Pt4B3 in C2/c, on the lattice of Ni4B3 by DFT-PBE => electronic DOS in a window of about ±0.4 eV centered on the Fermi energy 0.213 states/eV per atom
HfNb3O8 in Immm, +1.2% biaxial strain in the (010) plane by DFT-r2SCAN => electronic DOS in a window of about ±0.4 eV centered on the Fermi energy 0.432 states/eV per atom, strain energy 5.569 meV per atom, average in-plane stress (tensile positive) 6.330 GPa
Ta2WMoSe8 in Pmm2, +1.2% biaxial strain in the (010) plane by PBE+D3(BJ) (remark: doubtful) => electronic DOS in a window of about ±0.4 eV centered on the Fermi energy 0.467 states/eV per atom
RhCo3 in P-6m2 by r2SCAN+rVV10 => electronic DOS in a window of about ±0.4 eV centered on the Fermi energy 0.911 states/eV per atom, highest spin magnetic moment among all atomic sites 1.892 μB